First-principles data

compound  space group  case  method  cell volume per atom [A^3/atom]
C6H5BrN2  P-1  at 2 GPa  r2SCAN+D3(BJ)  10.5
Hg7S2Te5  #160  -  DFT-r2SCAN  32.8